crystal & space group & method & formation energy [eV per atom] \\
\hline
Ba$_{2}$Sr$_{2}$SnGeS$_{8}$ & Pm & PBEsol & -1.5 \\
CsHgBr$_{3}$ & Pm$\bar{3}$m & PBEsol & -1.1 \\